First-principles data

Within r²SCAN + SOC, n-type carriers in Mo2SeS3 [P-6m2] (remark: The undoped crystal's own electrons and holes change the coefficient by 10 μV/K or more up to 10¹⁹ per cm³ at 900 K, and the second set's often at heavier doping and lower temperature too. Those values hang on the gap, and on giving electrons and holes the same relaxation time. r2SCAN usually makes a gap too narrow) is found to have a Seebeck coefficient at 300 K (doping 1e+18 per cm³) of -576 μV/K, a Seebeck coefficient at 300 K (doping 1e+19 per cm³) of -378 μV/K, a Seebeck coefficient at 300 K (doping 1e+20 per cm³) of -182 μV/K and a Seebeck coefficient at 300 K (doping 1e+21 per cm³) of -57 μV/K. Within HSE06, valence-band holes in scheelite-type SmAsO4 is found to have a Seebeck coefficient at 900 K (doping 1e+18 per cm³) of 877 μV/K, a Seebeck coefficient at 900 K (doping 1e+19 per cm³) of 678 μV/K, a Seebeck coefficient at 900 K (doping 1e+20 per cm³) of 480 μV/K and a Seebeck coefficient at 900 K (doping 1e+21 per cm³) of 284 μV/K. Within r²SCAN and r²SCAN+rVV10, C12H12Br2CdN2O2 [P-1] is found to have a static permittivity of 4.8. Within HSE06 + SOC, n-type carriers in SnO(SO4) [C2/c] is found to have a Seebeck coefficient at 900 K (doping 1e+18 per cm³) of -574 μV/K, a Seebeck coefficient at 900 K (doping 1e+19 per cm³) of -377 μV/K, a Seebeck coefficient at 900 K (doping 1e+20 per cm³) of -190 μV/K and a Seebeck coefficient at 900 K (doping 1e+21 per cm³) of -62 μV/K. Within r²SCAN+rVV10 and HSE06, Cs2IrOCl5 [Cmcm] is found to have a highest polar longitudinal frequency of 822 cm-1. RhSi3P2 [P1] was studied in r2SCAN (remark: signs depend on the cell's orientation), where its Pockels coefficient (r61) equals 0.49 pm/V, its Pockels coefficient (r22) equals -0.37 pm/V, its Pockels coefficient (r11) equals -0.33 pm/V, its Pockels coefficient (r42) equals -0.28 pm/V, its Pockels coefficient (r23) equals -0.25 pm/V and its Pockels coefficient (r21) equals 0.20 pm/V. Within r²SCAN + SOC, n-type carriers in Dion–Jacobson CsNdTa2O7 [P4/mmm] is found to have a Seebeck coefficient at 900 K (doping 1e+18 per cm³) of -590 μV/K, a Seebeck coefficient at 900 K (doping 1e+19 per cm³) of -392 μV/K, a Seebeck coefficient at 900 K (doping 1e+20 per cm³) of -202 μV/K and a Seebeck coefficient at 900 K (doping 1e+21 per cm³) of -59 μV/K. Within r²SCAN + SOC, valence-band holes in Aurivillius-phase BaBi2Nb2O9 is found to have a Seebeck coefficient at 300 K (doping 1e+18 per cm³) of 641 μV/K, a Seebeck coefficient at 300 K (doping 1e+19 per cm³) of 443 μV/K, a Seebeck coefficient at 300 K (doping 1e+20 per cm³) of 254 μV/K and a Seebeck coefficient at 300 K (doping 1e+21 per cm³) of 86 μV/K. Within r2SCAN, Bi2(SeO3)2(SeO4) [C2/c] is found to have a percent change of axes for 1 percent of volume (a) of 0.38, a percent change of axes for 1 percent of volume (b) of 0.46 and a percent change of axes for 1 percent of volume (c) of 0.18. CaAlSiN3 [P21] was studied in r2SCAN, where its rms displacement along one axis at 0 K (Ca) equals 0.047 Å, its rms displacement along one axis at 0 K (Al) equals 0.042 Å, its rms displacement along one axis at 0 K (Si) equals 0.039 Å and its rms displacement along one axis at 0 K (N) equals 0.052 Å. Within r²SCAN + SOC, valence-band holes in C6H6AgClN4O4 [P-1] is found to have a Seebeck coefficient at 600 K (doping 1e+18 per cm³) of 760 μV/K, a Seebeck coefficient at 600 K (doping 1e+19 per cm³) of 562 μV/K, a Seebeck coefficient at 600 K (doping 1e+20 per cm³) of 363 μV/K and a Seebeck coefficient at 600 K (doping 1e+21 per cm³) of 162 μV/K. ZnInPS [R3m] was studied in r2SCAN (remark: signs depend on the cell's orientation), where its second-harmonic coefficient (d33) equals 46.3 pm/V, its second-harmonic coefficient (d22) equals -18.7 pm/V and its second-harmonic coefficient (d31) equals -8.84 pm/V.